DFT results

With LDA, we obtain for ordered Zr0.5Ti0.5N (#166) (remark: doubtful: it includes the strain energy of another functional's geometry) an E − E(P-6m2) of -86.37 meV atom⁻¹. With LAK, we obtain for TiCo (R-3m) (remark: doubtful: it includes the strain energy of another functional's geometry) an E − E(P-6m2) of -96.89 meV atom⁻¹. Calculations on wurtzite SiC (B4-type starting model) with PET-MAD-S 1.6 (machine-learned potential) (remark: doubtful: it includes the strain energy of another functional's geometry) yield an E − E(P-6m2) of -509.1 meV atom⁻¹. Calculations on monoclinic InSe with LDA (VWN) (remark: doubtful: it includes the strain energy of another functional's geometry) yield an E − E(P-6m2) of 2.99 meV atom⁻¹. Calculations on ScAlN2 (Pna21) with r2SCAN+rVV10 yield an E − E(P-6m2) of -110.5 meV atom⁻¹. Calculations on ordered Sr0.5Ca0.5O (#123) with LDA yield an E − E(P-6m2) of -71.20 meV atom⁻¹. With PBEsol, we obtain for B2 TiCu (initial structure: P4/mmm) (remark: doubtful: it includes the strain energy of another functional's geometry) an E − E(P-6m2) of -130.4 meV atom⁻¹. With r2SCAN+D3(BJ), we obtain for GaS (#194) (starting from the NiAs-type structure) (remark: doubtful) an E − E(P-6m2) of 369.2 meV atom⁻¹.